Calculations on an O atom (bonded to 1 Ga and 2 Zn; 3.17 Å from the defect) at an O vacancy holding two H (charge 0; as two H on metals; the missing O was bonded to 1 Ga and 2 Zn; nearest metals Ga at 1.9 Å, Zn at 1.9 Å, Zn at 2.1 Å, Zn at 3.1 Å and Ga at 3.3 Å) in amorphous In-Ga-Zn-O (In:Ga:Zn = 1:1:2) with HSE06 on r2SCAN geometries (remark: such values missed their lab check; a learned potential made the glass) yield a C_Q(¹⁷O) of 4.91 MHz.

With HSE06 on r2SCAN geometries, we obtain for an O atom (bonded to 3 In and 1 Zn; 3.36 Å from the defect) at an O vacancy (charge 0; the missing O was bonded to 2 In and 2 Zn; nearest metals In at 1.3 Å, Zn at 2.1 Å, In at 2.4 Å, Zn at 3.1 Å and Zn at 3.1 Å) in amorphous In-Ga-Zn-O (In:Ga:Zn = 2:1:3) (remark: such values missed their lab check; a learned potential made the glass) a C_Q(¹⁷O) of 2.45 MHz.

With r2SCAN with semicore states, we obtain for an O atom (bonded to 3 Ga at 1.84 to 1.87 Å) in amorphous In-Ga-Zn-O (In:Ga:Zn = 1:4:1) (quenched sample no. 3, free of defects) (remark: such values missed their lab check; a learned potential made the glass) a C_Q(¹⁷O) of 6.09 MHz.

Calculations on an O atom (bonded to 2 Ga; 2.90 Å from the defect) at an O vacancy with one H 2.3 Å away (charge -1; as H on metal; the missing O was bonded to 3 Ga; the metals nearest to the vacant site are Ga at 1.0 Å, Ga at 1.7 Å, Ga at 3.0 Å, Ga at 3.5 Å and Ga at 3.6 Å) in amorphous Ga2O3 with r2SCAN (remark: such values missed their lab check; a learned potential made the glass; metals trap two of the electrons; includes a lasting rearrangement of the glass) yield a C_Q(¹⁷O) of -4.98 MHz and an electric-field-gradient (EFG) asymmetry η of 0.82.

Calculations on an O atom (bonded to 1 In and 3 Zn; 3.40 Å from the defect) at interstitial H (charge -1; as a hydroxyl; nearest metals Zn at 2.4 Å, Zn at 2.5 Å, Zn at 2.5 Å, Zn at 2.5 Å and In at 3.1 Å) in a-InZnO (In:Zn = 1:2) with r2SCAN (remark: such values missed their lab check; a learned potential made the glass; it may ionize in a larger cell; metals trap two of the electrons, and in HSE06 such forms are almost never as stable as charge +1; includes a lasting rearrangement of the glass) yield a C_Q(¹⁷O) of 1.76 MHz and an electric-field-gradient (EFG) asymmetry η of 0.83.

With r2SCAN with semicore states, we obtain for an O atom (bonded to 2 In and 1 Ga at 1.89 to 2.10 Å) in amorphous In-Ga oxide (In:Ga = 1:2) (defect-free, quenched sample 5) (remark: such values missed their lab check; a learned potential made the glass) a C_Q(¹⁷O) of 4.98 MHz.

Calculations on an O atom (bonded to 3 In and 1 Ga at 2.08 to 2.24 Å) in amorphous In-Ga-Zn-O (In:Ga:Zn = 3:2:1) (quenched sample no. 8, free of defects) with r2SCAN with semicore states (remark: such values missed their lab check; a learned potential made the glass; the sign means little, as η is near 1) yield a C_Q(¹⁷O) of -2.40 MHz.

With r2SCAN, we obtain for an O atom (bonded to 2 Ga and 1 Zn; 3.16 Å from the defect) at interstitial H (charge -1; as a hydroxyl; nearest metals Ga at 2.5 Å, Zn at 2.5 Å, Zn at 2.5 Å, Ga at 3.0 Å and Ga at 3.0 Å) in a-GaZnO (Ga:Zn = 2:1) (remark: such values missed their lab check; a learned potential made the glass; metals trap two of the electrons; includes a lasting rearrangement of the glass) a C_Q(¹⁷O) of 6.05 MHz and an electric-field-gradient (EFG) asymmetry η of 0.51.

With r2SCAN, we obtain for an O atom (bonded to 3 Ga; to 1 In and 3 Ga without the defect; 2.58 Å from the defect) at interstitial H (charge -1; as a hydroxyl; nearest metals Ga at 2.3 Å, Ga at 2.6 Å, In at 2.7 Å, Ga at 2.8 Å and Ga at 3.1 Å) in a-InGaO (In:Ga = 1:5) (remark: such values missed their lab check; a learned potential made the glass; metals trap two of the electrons, and in HSE06 such forms are almost never as stable as charge +1) a C_Q(¹⁷O) of 4.93 MHz and an electric-field-gradient (EFG) asymmetry η of 0.50.

Calculations on an O atom (bonded to 3 In and 1 Zn at 1.93 to 2.31 Å) in a-InZnO (In:Zn = 5:1) (quenched sample no. 7, free of defects) with r2SCAN with semicore states (remark: such values missed their lab check; a learned potential made the glass) yield a C_Q(¹⁷O) of 1.28 MHz.

With HSE06 on r2SCAN geometries, we obtain for an O atom (bonded to 2 In and 2 Zn; 3.11 Å from the defect) at an O vacancy holding two H (charge +2; as one H on metal and a hydroxyl; the missing O was bonded to 1 In and 3 Zn; nearest metals In at 1.9 Å, Zn at 2.2 Å, Zn at 2.2 Å, Zn at 2.3 Å and In at 3.3 Å) in a-InZnO (In:Zn = 1:3) (remark: such values missed their lab check; a learned potential made the glass) a C_Q(¹⁷O) of -2.97 MHz.

With r2SCAN, we obtain for an O atom (bonded to 1 Ga and 3 Zn; 3.83 Å from the defect) at interstitial H (charge -1; as a hydroxyl; nearest metals Ga at 2.4 Å, Zn at 2.4 Å, Zn at 2.8 Å, Zn at 3.0 Å and Zn at 3.1 Å) in amorphous Ga-Zn oxide (Ga:Zn = 1:5) (remark: such values missed their lab check; a learned potential made the glass; metals trap two of the electrons, and in HSE06 such forms are almost never as stable as charge +1; includes a lasting rearrangement of the glass; the sign means little, as η is near 1) a C_Q(¹⁷O) of 3.43 MHz and an electric-field-gradient (EFG) asymmetry η of 0.95.

With r2SCAN, we obtain for an O atom (bonded to 2 Ga and 1 Zn; to 1 In, 2 Ga and 1 Zn without the defect; 3.20 Å from the defect) at an O vacancy with one H 2.4 Å away (charge -1; as H on metal; the missing O was bonded to 2 In, 1 Ga and 1 Zn; the metals nearest to the vacant site are In at 1.7 Å, Ga at 1.9 Å, Zn at 2.3 Å, In at 2.6 Å and Zn at 3.4 Å) in amorphous In-Ga-Zn-O (In:Ga:Zn = 1:3:6) (remark: such values missed their lab check; a learned potential made the glass; it may ionize in a larger cell; metals trap two of the electrons, and in HSE06 such forms are almost never as stable as charge +1) a C_Q(¹⁷O) of 4.48 MHz and an electric-field-gradient (EFG) asymmetry η of 0.22.

With LAK on r2SCAN geometries, we obtain for an O atom (bonded to 3 Ga; 3.02 Å from the defect) at interstitial H (charge -1; as a hydroxyl; nearest metals Ga at 2.4 Å, Ga at 2.6 Å, Zn at 2.7 Å, Ga at 3.0 Å and Ga at 3.2 Å) in amorphous Ga-Zn oxide (Ga:Zn = 5:1) (remark: such values missed their lab check; a learned potential made the glass; metals trap two of the electrons; includes a lasting rearrangement of the glass) a C_Q(¹⁷O) of 3.30 MHz.

With LAK on r2SCAN geometries, we obtain for an O atom (neighbours Ga at 1.78 Å (which has 4 O), Ga at 1.79 Å (4 O); 2.94 Å from the defect) at interstitial H (charge -1; as H on metal; nearest metals Ga at 1.5 Å, Ga at 2.7 Å, Ga at 2.8 Å, Ga at 3.2 Å and Zn at 3.3 Å) in underdense amorphous InGaZnO4 of density 5.53 g/cm³ (remark: such values missed their lab check; a learned potential made the glass; usually not the lowest form at this charge; includes a lasting rearrangement of the glass) a C_Q(¹⁷O) of -5.91 MHz and an electric-field-gradient (EFG) asymmetry η of 0.40.

Calculations on an O atom (bonded to 1 In and 2 Ga; to 2 In and 2 Ga without the defect; 3.87 Å from the defect) at an O vacancy holding two H (charge +2; as one H on metal and a hydroxyl; the missing O was bonded to 3 In and 1 Ga; nearest metals In at 2.0 Å, In at 2.2 Å, Ga at 2.4 Å, In at 2.8 Å and In at 3.8 Å) in amorphous In-Ga oxide (In:Ga = 1:1) with LAK on r2SCAN geometries (remark: such values missed their lab check; a learned potential made the glass) yield a C_Q(¹⁷O) of 5.03 MHz.